Calculated properties

1. indium gallium oxide (amorphous, 2 In per 1 Ga), O atom (bonded to 3 In and 1 Ga; 3.69 Å from the defect) at an O vacancy holding two H (charge +2; as one H on metal and a hydroxyl; the missing O was bonded to 4 In; nearest metals In at 2.1 Å, In at 2.2 Å, In at 2.3 Å, In at 2.6 Å and In at 3.6 Å): HSE06 on r²SCAN geometries (remark: such values missed their lab check; a learned potential made the glass) ¹⁷O NMR quadrupolar coupling parameter C_Q -1.70 MHz